K2Li2Cd2Se3S [#5]; r2SCAN; hole eff. mass (directional harmonic avg.) 0.665 mₑ
Zn5S3SeTe [#160]; r2SCAN; hole eff. mass (directional harmonic avg.) 0.321 mₑ
Sc2InYN4 (scandium indium yttrium nitride) [#10]; WC; hole eff. mass (directional harmonic avg.) 0.402 mₑ
B2NP [I-42d]; r2SCAN; hole eff. mass (directional harmonic avg.) 0.816 mₑ
MgSnHg2S4 [I-42m]; TASK; hole eff. mass (directional harmonic avg.) 0.801 mₑ
KTlGe2Br6 [#146]; AM05; hole eff. mass (directional harmonic avg.) 0.614 mₑ
PbAl2Si2O8 [P-3]; PBEsol (remark: doubtful); hole eff. mass (directional harmonic avg.) 2.393 mₑ
NaRbZnS2 (sodium rubidium zinc sulfide) [#156]; PBEsol (remark: doubtful); hole eff. mass (directional harmonic avg.) 1.400 mₑ
MgZnCdBeSe4 [I-4]; TASK; hole eff. mass (directional harmonic avg.) 0.625 mₑ
Pb6SiO8 [#216]; PBEsol; hole eff. mass (directional harmonic avg.) 2.088 mₑ; GH 21.26 GPa; VRH-averaged elastic modulus E 53.25 GPa; elastic stiffness c11 55.70 GPa; elastic stiffness c12 25.90 GPa
Mg2Cd3SeTe4 [#160]; r2SCAN+rVV10; hole eff. mass (directional harmonic avg.) 0.331 mₑ
MgBeSn2P4 [I-4]; r2SCAN; hole eff. mass (directional harmonic avg.) 0.280 mₑ
FrScO2 (francium scandium oxide) [#122]; PBEsol; hole eff. mass (directional harmonic avg.) 1.588 mₑ; GH 14.50 GPa; VRH-averaged elastic modulus E 39.75 GPa; elastic stiffness c11 93.36 GPa; elastic stiffness c12 28.72 GPa
Ag2SiS3 [#9]; HSE06 (remark: doubtful); hole eff. mass (directional harmonic avg.) 1.552 mₑ
LiInRuH6 [P312]; r2SCAN+D3(BJ)-ATM (remark: doubtful); hole eff. mass (directional harmonic avg.) 4.410 mₑ
Na2ThAs2 [P-3m1]; PBEsol (remark: doubtful); hole eff. mass (directional harmonic avg.) 0.914 mₑ
Mg2HgS3 (magnesium mercury sulfide) [#9]; PBEsol+D3 (remark: doubtful); hole eff. mass (directional harmonic avg.) 0.549 mₑ
Cd2HgSe2Te [#8]; EV93; hole eff. mass (directional harmonic avg.) 0.180 mₑ
RbNaMg2P2 (rubidium sodium magnesium phosphide) [#99]; LDA+SOC; hole eff. mass (directional harmonic avg.) 0.723 mₑ
Cd2As2O7 [#15]; r2SCAN (remark: doubtful); hole eff. mass (directional harmonic avg.) 1.577 mₑ
ScAuS2 [P3m1]; SOGGA; hole eff. mass (directional harmonic avg.) 0.386 mₑ
Ge2Sn3S4Se6 [#156]; r2SCAN+D3(BJ) (remark: doubtful: the gap is so narrow that the bands may be inverted); hole eff. mass (directional harmonic avg.) 0.527 mₑ
Cs2RbInF4 (cesium rubidium indium fluoride) [#10]; vdW-DF2 (remark: doubtful); hole eff. mass (directional harmonic avg.) 1.817 mₑ
Li4AuCl3 [Pm-3m]; LDA; hole eff. mass (directional harmonic avg.) 0.823 mₑ